Computed values

## rock-salt GaN in Fm-3m, Na substituting for Ga, 1 in 27
DFT-r2SCAN results
cell parameter a: 4.230 Å
mean dopant–neighbour distance over the 6 closest atoms: 2.255 Å
lattice volume change on a per-atom basis: 0.907 %

## AgTaN2 in I-42d
HSE12s results
hole conductivity effective mass (directional harmonic mean): 0.849 m₀

## In<sub>3</sub>Ga<sub>2</sub>As<sub>2</sub>Sb<sub>3</sub> in C2, monoclinic
DFT-HSE06 results
calculated band-gap energy: 0.4 eV

## AgIn<sub>2</sub>Sn<sub>2</sub> in I4mm, tetragonal, neutral missing indium atom (VIn) (next to 4 Ag, 4 In and 4 Sn), 25-site supercell
GAM results
density of electronic states g(E) within roughly 0.4 eV on either side of the Fermi level: 0.438 states/eV per atom

## CoAg<sub>2</sub>Al<sub>2</sub> in I4mm, tetragonal, aluminum-site cadmium (CdAl) (12-fold site), 1 out of 10
DFT (LDA) results
remark: doubtful
total magnetization of the cell: 1.52 μB

## Hf<sub>2</sub>NiCu<sub>3</sub>Ga<sub>2</sub> in P3m1, trigonal, neutral copper-on-gallium antisite defect (CuGa) (next to 6 Cu), 32 atoms per supercell, pure elements as reference
DFT-HSE06 results
remark: doubtful: it includes the strain energy of another functional's geometry
formation energy: 1.1 eV

## ordered Ga<sub>0.5</sub>Al<sub>0.5</sub>Bi in R3m, rhombohedral, neutral missing gallium atom (VGa), 28-site supercell
r2SCAN+SOC results
density of electronic states g(E) within roughly 0.4 eV on either side of the Fermi level: 0.267 states/eV per atom

## Zr<sub>2</sub>Hf<sub>4</sub>SeS in Amm2, orthorhombic
DFT-r2SCAN results
ΔE<sub>f</sub>: -0.8 eV/atom

## PdAg2F5 in C2/c, (110) surface, 9.6 Å film
SevenNet-l3i5+D3(BJ) (machine-learned potential) results
surface energy per unit area: 0.4 J/m2

## AcPtI, iodine-site bromine (BrI) in a sheet, 12.5% Br doping
DFT-HSE06 results
calculated maximum bandgap in the neighbourhood of the Fermi energy: 0.936 eV
calculated highest occupied to lowest unoccupied eigenvalue gap: 0.936 eV

## MnFe2Co9 in P4/mmm, Ni substituting for Fe, 25% Ni
rVV10 results
density of electronic states g(E) within roughly 0.4 eV on either side of the Fermi level: 1.259 states/eV per atom
spin polarization P close to the Fermi level: -36.27 %
total magnetization of the cell: 40.43 μB
largest local magnetic moment (spin contribution): 2.612 μB

## KHfBr<sub>3</sub> in P6<sub>3</sub>/mmc, hexagonal
MS-B86bl results
remark: doubtful: it includes the strain energy of another functional's geometry
ΔE<sub>f</sub>: -1.2 eV/atom

## Li<sub>2</sub>Cu<sub>2</sub>TiS<sub>4</sub> (001) surface in I-42m, tetragonal, film thickness 16.8 Å
DFT-r2SCAN results
E<sub>vac</sub> − E<sub>CBM</sub>: 2.1 eV

## ZnGa<sub>2</sub>SnN<sub>4</sub> in Pmm2, orthorhombic
optB88-vdW results
calculated highest occupied to lowest unoccupied eigenvalue gap: 0.065 eV

## RuCu3Ni5 in Imm2
MACE-MPA-0 (machine-learned potential) results
volume: 12 Å3/atom

## CrPt4Cu3 in C2/m
HSE12s results
density of electronic states g(E) within roughly 0.4 eV on either side of the Fermi level: 0.320 states/eV per atom
largest local magnetic moment (spin contribution): 3.394 μB

## Ta<sub>2</sub>Zn<sub>3</sub>Al<sub>3</sub> in Pmmm, orthorhombic, zinc-site indium (InZn) (next to 4 Al, 4 Ta and 4 Zn), 1 out of 12
DFT-PBEsol results
substitution energy E<sub>sub</sub>: 1.0 eV

## YScCr<sub>2</sub>O<sub>8</sub> in I-4m2, tetragonal
DFT-r2SCAN results
cell parameter a: 6.953 Å
cell length c: 6.144 Å
crystallographic density D<sub>x</sub>: 4.091 g/cm³
avg. NN distance r<sub>NN</sub>: 1.780 Å
minimum nearest-neighbour distance: 1.678 Å

## Co2Pd6Ni in Fmmm, (010) surface, 11.1 Å film
DFT-r2SCAN results
work function Φ: 4.8 eV

## LaFeCN in P4/nmm, tetragonal, iron-site cobalt (CoFe), 1 out of 8
DFT-HSE06 results
remark: doubtful: the cells may be in different spin or electronic states, so their differences needn't come from the stated change
substitution energy E<sub>sub</sub>: -1.4 eV

## Mg<sub>5</sub>Zr<sub>4</sub> (100) surface in I4/mmm, tetragonal, film thickness 9.8 Å
EAM (force field) results
surface energy per unit area: 1.0 J/m2

## ordered InTe<sub>0.5</sub>Se<sub>0.5</sub> in P6<sub>3</sub>mc, hexagonal
evGW0@r2SCAN results
calculated smallest direct gap: 1.167 eV

## CaCo<sub>4</sub>In<sub>6</sub> (001) surface in I-42m, tetragonal, film thickness 9.5 Å
PBEsol+DMFT results
largest persistent d-electron local moment in the paramagnet: 0.780 μB
highest instantaneous on-site magnetic moment of the d electrons: 1.548 μB
m*/m<sub>band</sub>: 2.051

## Pt2AuZn3 in P4/mmm, (110) surface, 6.0 Å film
DFT-r2SCAN results
surface energy per unit area: 1.5 J/m2